solid Ni(C12H28NP2SeTe)2 (C12H28NP2SeTe has SMILES CC(C)P(=[Se])(N=P([Te-])(C(C)C)C(C)C)C(C)C), molecular solid crystallizing in P-1, primitive cell containing 1 formula unit
functional: rev-vdW-DF2
remark: this method missed its lab check on differences between like compounds; melting and decomposition are ignored; this method overstates metal-organics' vapor pressures, on average over tenfold; a very soft mode may overstate the entropy and pressure; this functional's sublimation energies depend on the pseudopotentials
log10 of the vapor pressure in Pa (300 °C): 0.2
log10 of the vapor pressure in Pa (350 °C): 1.8

solid V(NMe2)4, molecular crystal, space group P-1, 4 formula units per primitive cell
functional: r²SCAN-D4//rev-vdW-DF2
remark: the same calculation in rev-vdW-DF2 missed its lab check on differences between like compounds; melting and decomposition are ignored; this method overstates metal-organics' vapor pressures, on average over tenfold
log10 of the vapor pressure in Pa (-25 °C): 0.0
log10 of the vapor pressure in Pa (75 °C): 4.7

solid Cr(C13H15)2 (C13H15 has SMILES CC(C)(C)[c-]1ccc2ccccc21), molecular solid crystallizing in P21/c, primitive cell containing 2 formula units
functional: rev-vdW-DF2
remark: this method missed its lab check on differences between like compounds; melting and decomposition are ignored; this method overstates metal-organics' vapor pressures, on average over tenfold; this functional's sublimation energies depend on the pseudopotentials
log10 of the vapor pressure in Pa (25 °C): -6.8
log10 of the vapor pressure in Pa (150 °C): 0.4
log10 of the vapor pressure in Pa (200 °C): 2.2
log10 of the vapor pressure in Pa (250 °C): 3.7
sublimation temperature at a vapor pressure of 1 Torr: 470 K

solid Fe(C10H14O2)(CO)3 (C10H14O2 has SMILES CC(=O)OC1=CC(C)(C)CC=C1), molecular solid crystallizing in P-1, primitive cell containing 2 formula units
functional: r²SCAN+rVV10//rev-vdW-DF2
remark: the same calculation in rev-vdW-DF2 missed its lab check on differences between like compounds; melting and decomposition are ignored
log10 of the vapor pressure in Pa (25 °C): -2.3
log10 of the vapor pressure in Pa (75 °C): 0.4
log10 of the vapor pressure in Pa (125 °C): 2.5
sublimation temperature at a vapor pressure of 1 Torr: 388 K

solid Pt2(CO)2Cl4, molecular crystal, space group P42/m, 2 formula units per primitive cell
functional: PBE0-D4//rev-vdW-DF2
remark: the same calculation in rev-vdW-DF2 missed its lab check on differences between like compounds; melting and decomposition are ignored; this method overstates metal-organics' vapor pressures, on average over tenfold
log10 of the vapor pressure in Pa (-25 °C): -0.9
log10 of the vapor pressure in Pa (25 °C): 2.0
log10 of the vapor pressure in Pa (75 °C): 4.0
sublimation temperature at a vapor pressure of 1 Torr: 301 K

solid Fe(C6H4N)(C5H5) (C6H4N has SMILES [N-]=C=C1C=CC=C1), molecules packed in space group P212121, Z(primitive) = 4
functional: rev-vdW-DF2
remark: this method missed its lab check on differences between like compounds; melting and decomposition are ignored; this method overstates metal-organics' vapor pressures, on average over tenfold; this functional's sublimation energies depend on the pseudopotentials
log10 of the vapor pressure in Pa (25 °C): -1.3
log10 of the vapor pressure in Pa (50 °C): 0.0
log10 of the vapor pressure in Pa (100 °C): 2.1
log10 of the vapor pressure in Pa (150 °C): 3.6
sublimation temperature at a vapor pressure of 1 Torr: 375 K

solid Mg(thf)(C5H5)2, molecular solid crystallizing in C2/c, primitive cell containing 2 formula units
functional: PBE0-D4//rev-vdW-DF2
remark: the same calculation in rev-vdW-DF2 missed its lab check on differences between like compounds; melting and decomposition are ignored; this method overstates metal-organics' vapor pressures, on average over tenfold; a very soft mode may overstate the entropy and pressure
log10 of the vapor pressure in Pa (25 °C): -0.4
log10 of the vapor pressure in Pa (75 °C): 2.3
log10 of the vapor pressure in Pa (125 °C): 4.3
log10 of the vapor pressure in Pa (175 °C): 5.8
sublimation temperature at a vapor pressure of 1 Torr: 345 K